{"formula": "intermetallic TiPd3In", "sg": "C2/m", "xc": "r²SCAN", "enthalpy of formation [eV atom⁻¹]": -0.6}